Computed values

[r2SCAN] amorphous In-Zn oxide (In:Zn = 5:1), O atom (bonded to 3 In; 3.55 Å from the defect) at interstitial H (charge +1; as a hydroxyl; nearest metals In at 2.4 Å, Zn at 2.5 Å, In at 2.6 Å, Zn at 2.9 Å and In at 3.2 Å) (remark: not checked against measurements; a learned potential made the glass; without the cell's charged background, about 0.2 eV higher per unit of positive charge; with the core hole its sign may differ): initial-state O 1s binding energy relative to the average for oxygen in the defect-free film = -0.35 eV, initial-state O 1s core-level shift (CLS) from the same atom's binding energy in the pristine structure = 0.15 eV